Calculated properties

HSE06 predicts that rhombohedral Ge2Sn2S3Se (R3m, No. 160) (+1.12% shear, axes [1-100] and [0001]) (remark: doubtful: it relaxed to a cell whose proportions differ from the given one's by over 8%) has an energy relative to the unstrained cell of 0.215 meV/atom and a shear stress of 0.292 GPa. PBE0 gives ferruccite (sodium borofluoride) (Cmcm, No. 63) a calculated smallest direct gap of 11.27 eV. LDA gives trigonal LaYAl2In2 (P-3m1, No. 164) a calculated band gap of 0.00 eV. PET-OMAD-S (machine-learned potential) gives trigonal Ta2Nb4C3 (P-3m1, No. 164) a shear modulus (Hill average) of 77.07 GPa, a Young's modulus (Hill average) of 205.1 GPa, an elastic constant C11 of 370.5 GPa, an elastic constant C12 of 107.4 GPa, an elastic constant C13 of 127.1 GPa and an elastic constant C33 of 354.1 GPa. r2SCAN gives rhombohedral Be3MgSeTe3 (R3m, No. 160) (uniaxial strain ε = -2.4% along [0001]) a volume of 23.4 Å³/atom. AM05 gives rhombohedral MgCd2Hg2S5 (R3m, No. 160) an electron effective mass of 0.08 m_e. PBEsol predicts that tetragonal K2NiBr5 (I4mm, No. 107) (remark: doubtful: the gap is so narrow that the bands may be inverted) has a hole mass (harmonic mean over directions) of 2.789 m_e. LDA predicts that Ge4Te7Se (P3m1) has a volume of 25.9 Å³/atom.